DFT results

1. Al2 Mg1 Te4 (Pna21): r2SCAN+rVV10 K_0 29 GPa
2. B1 Na1 O4 Si1 (Cc): r²SCAN ΔH_f -2.7 eV/atom
3. B3 In2 O9 Tl1 (P-3c1): r2SCAN+rVV10, averaged at 300 K average hole effective mass 2.16 m₀
4. Co1 Mg3 O4 (Pm-3m), neutral missing O atom, O-rich conditions: r2SCAN+U+rVV10 E_form 6.4 eV
5. Ge1 Os1 S1 (P212121): HSE calculated minimum direct energy gap 1.91 eV, calculated SOC-corrected band gap 1.46 eV
6. Hf2NbMo2C4H(103) slab (C2/m): GGA-PBEsol WF 3.7 eV
7. Cd5 Hg2 Se6 Te3 Zn2 (P1): r2SCAN+rVV10 K_0 52 GPa
8. Ti2GaAl (P4/mmm), (102) surface: r²SCAN WF 4.3 eV
9. Al4BiSb3 (I-42m), (102) surface: r²SCAN surface energy γ 0.6 J/m²
10. thortveitite-type Cd2V2O7: r²SCAN volumetric mass density 4.71 g/cc, formation energy with respect to competing phases -41 meV atom⁻¹, cohesive energy of the solid 5.02 eV/atom
11. IrPd2Al2Bi (P4/nmm), compare: mixture: PBEsol against the same mixture relaxed again formation energy with respect to competing phases (PBEsol) 48 meV atom⁻¹
12. Ge3 Zr2(001) slab (Pmmn): RPBE (remark: on (001), next to Ge) dissociative adsorption barrier of gas-phase H2O (RPBE) 0.94 eV, RPBE transition-state energy for H2O dissociation 0.94 eV, dissociative chemisorption energy of H2O with fragments on neighbouring sites at the RPBE level 0.39 eV